DFT results

When LaClAt₂ in R3m, No. 160 is calculated with N12-SX, the calculated minimum direct band gap is 2.978 eV and the orientationally averaged effective hole mass (harmonic average) is 0.527 m_e.
When RbMg₄Sb₃ in P4/mmm, No. 123 (-0.5% uniaxial strain along [001]) is calculated with mTASK, the calculated minimum direct band gap is 2.176 eV.
We ran RS-DDH on MgLa₂GeO₆ in R3̄, No. 148 and found that its calculated minimum direct band gap is 6.683 eV.
We ran HSE06 on Zn₆S₃Se₂Te in R3m, No. 160 and found that its calculated minimum direct band gap is 1.256 eV.
When Zn₂Si₂PSb₂As in C2, No. 5 (+3% biaxial strain in the (001) plane) is calculated with PBEsol (remark: doubtful: the gap is so narrow that the bands may be crossed or inverted), the calculated minimum direct band gap is 0.096 eV.
When tristrontium tungstate in Fm3̄m, No. 225 (at 3 GPa) is calculated with PBE0@PBE, the calculated minimum direct band gap is 5.364 eV.
We ran N12-SX on C₂F₃N in Cmc2₁, No. 36 (at 3 GPa) and found that its calculated minimum direct band gap is 8.630 eV.
We ran rev-vdW-DF2 on HfSn₂SSe₅ in P3m1, No. 156 (-1.5% uniaxial strain along [1-100]) and found that its calculated minimum direct band gap is 0.736 eV.
When CaO₆I₂ in C2/c, No. 15 is calculated with TM, the calculated minimum direct band gap is 3.408 eV.
When Sn3MgO4 in Amm2 is calculated with r2SCAN, the calculated minimum direct band gap is 2.543 eV.
When Zn₃In₂Se₆ in R3, No. 146 (+2.25% uniaxial strain along [11-20], other dimensions held) is calculated with HSE12, the calculated minimum direct band gap is 2.166 eV.
We ran optB88-vdW on CH₄P₂O in P4̄2₁m, No. 113 (at 3 GPa) and found that its calculated minimum direct band gap is 1.946 eV.